formula	symmetry	system	method	remark	result	observed
stishovite (SiO2)	P42/mnm	(110) surface	DFT-r2SCAN	-	surface formation energy 1.43 J m-2	SiO2 (amorphous): mean surface energy = 0.26 J/m² (296 K, total surface energy, anhydrous, heat of solution)
Nb3 O6 Ti1	R-3	-	r2SCAN+U+rVV10	-	modulus of rigidity 79 GPa; Young modulus 205 GPa	-
Co1 Fe4 O8 Zn1	F-43m	-	r2SCAN+U	-	atomic volume 10.8 Å3/atom	-
Au4 Ba5	Cmce	-	DFT-r2SCAN	-	atomic volume 36.0 Å3/atom	-
β-chromium(III) oxyhydroxide	Pmn21	-	r2SCAN+U	-	max. atomic moment 2.41 μB; spontaneous magnetization 0.00 T; energy by which FM order is favored over the best competing order -3 meV per magnetic atom	-
In1 O6 Y3	R-3	-	DFT-r2SCAN	-	bulk elastic modulus 153 GPa	-
Dy1 P1 Se4	P-1	-	DFT-HSE06	4f levels left out	calculated E_g (direct) 2.43 eV; calculated E_g (with SOC) 2.30 eV	-
Se1 Te1	P1	-	r2SCAN+rVV10	-	bulk elastic modulus 23 GPa	-
CoAsS	P213	-	HSE06, with r2SCAN's spin-orbit correction	-	calculated bandgap of the photodiode absorber 1.73 eV	-
Al3 Ba1 Nd1 O7	Cmm2	-	r2SCAN, quasi-harmonic to first order	-	mean linear thermal expansion coefficient at 300 K from r2SCAN 6.0 10⁻⁶/K; linear thermal expansivity α averaged from 300 K to 1000 K using the r2SCAN meta-GGA 7.3 10⁻⁶/K; thermodynamic Gruneisen parameter γ_th at T = 300 K from the r2SCAN meta-GGA 0.96; constant-volume thermal pressure coefficient at 300 K from the r2SCAN functional 2.04 MPa/K	-
B4 C1 Y2	Pbam	-	r2SCAN, with independent particles	-	extinction coefficient k of the film at 365 nm 1.71; optical constant n of the film at a wavelength of 365 nm 2.48	-
O3 Rb2 Sn2	R-3m	-	AMSET without the carriers' screening of phonons (r2SCAN's bands fitted to HSE06's, with spin-orbit coupling)	-	μ_h (AMSET, 600 K) 26 cm²/(V s); AMSET power factor S²σ at optimal hole doping at 600 K 2.0 μW/(cm K²); p-type Seebeck coefficient S (10¹⁹ cm⁻³, 600 K, AMSET) 219 uV/K; peak p-type ZT at 600 K with an assumed lattice thermal conductivity 0.11; μ_h (AMSET, 600 K, second-best axis) 28 cm²/(V s); polar optical phonon scattering rate of holes in the pure crystal at 600 K 228.2 per ps	-
Zr5Sn3O	P63/mcm	-	Ziman's formula (on r2SCAN's electron-phonon coupling, with PBEsol's spin-orbit correction)	-	(1/ρ)(dρ/dT) of the phonon-limited resistivity at 300 K in r2SCAN with any SOC correction 0.366 % per K	-
V6O13 (hexavanadium tridecaoxide)	C2/m	-	r2SCAN+DMFT at 600 K with no U on the anions	-	optical spectral weight ratio SW_DMFT/SW_band (0.5 eV cutoff) 49 %; visible light transmittance of a 10 nm metal film (DMFT) 81 %; solar absorptance α_s of the smooth metallic surface (DMFT) 76 %; DMFT absorption coefficient at 633 nm 14.4 per μm; R(633 nm) from DMFT 15 %; paramagnetic-phase gap from DMFT optics 0.0 eV	V6O13 (phase not stated): band gap = 0.12 eV (100 K, insulating phase, approximate, angle-integrated photoemission gap, soft X-ray photoemission)
B2 Pt5	C2/c	-	DFT-r2SCAN	-	crystal density 17.61 g/cc; decomposition energy (negative if stable) 37 meV/atom; cohesion energy 6.02 eV per atom; DOS at E_F 0.37 per eV per atom	-
Pr3NiGa	Pmc21	-	DFT-r2SCAN	-	modulus of rigidity 16 GPa; Young modulus 43 GPa	-
Co9 Th1 Zr2	R-3m	-	r2SCAN+DMFT at 600 K with a fixed double counting, paramagnetic, with an assumed rate for phonons	with mostly assumed scattering	ρ(T = 600 K) calculated within DMFT 84 μΩ·cm	-
Al2 Hf1 Zn1	Cmcm	-	DFT-r2SCAN	-	modulus of rigidity 62 GPa; Young modulus 157 GPa	-
Cd5Te4S	P3m1	-	DD-RSH-CAM with spin-orbit coupling	-	calculated DD-RSH-CAM minimum direct gap minus fundamental gap 0.00 eV	-
Ni2 O9 V4	Cc	-	DFT-r2SCAN	-	modulus of rigidity 80 GPa; Young modulus 213 GPa	-
Mg2 N3 Nb1	P21/c	-	DFT-r2SCAN	-	magnetic moment per atom 0.00 μB/atom	-
ordered chalcopyrite zinc tin diphosphide	-	-	DFT-r2SCAN	without LO-TO splitting	highest-frequency Γ mode without LO–TO splitting 356 cm-1	-
Ba2 O5 Sc2	Ima2	temperature: 300	Boltzmann equation in the hybrid HSE06	-	average lattice thermal conductivity at 300 K from the Boltzmann transport equation (HSE06) 2.92 W/(m·K); lattice contribution to the thermal conductivity at 300 K, minimized over direction (Boltzmann equation, HSE06 hybrid functional) 2.51 W/(m·K); ratio of largest to smallest principal lattice thermal conductivity at 300 K from the phonon Boltzmann equation at the HSE06 level 1.37; mean relative phonon linewidth at 300 K (BTE, HSE06) 4.01 %; off-diagonal share of the lattice thermal conductivity at 300 K in an HSE06 BTE calculation 16.52 %	-
Pt3 Sc5	P63/mcm	-	r2SCAN+rVV10	-	modulus of rigidity 22 GPa; Young modulus 63 GPa	-
AgMg2AlTe4	I-42m	-	DFT-HSE06	-	calculated VBM–CBM gap 2.63 eV	-
As1 Nb5 Si2	I4/mcm	-	DFT-r2SCAN	-	bulk elastic modulus 201 GPa	-
Ir1 Mn8(310) surface	I4/mmm	-	DFT-r2SCAN	-	work function φ 3.73 eV	-
Ga5 Nd3 O14 Si1	P3	-	TASK	4f levels left out	calculated TASK lowest direct band gap minus fundamental band gap 0.00 eV	-
Ni2 Sc3	R-3	-	r2SCAN+rVV10, from the Fermi surface	-	average plasma frequency 1.75 eV	-
grumiplucite (Bi2HgS4)	C2/m	-	r2SCAN+rVV10	-	magnetic moment per atom 0.00 μB/atom	-
Au3 Ni1 Sc4	P4/mmm	-	r2SCAN, with independent particles	-	extinction coefficient k of the film at 365 nm 1.70; optical constant n of the film at a wavelength of 365 nm 2.65	-
NaBaLaWO6	Pnnn	-	DFT-HSE06	-	calculated E_g (direct) 4.13 eV	-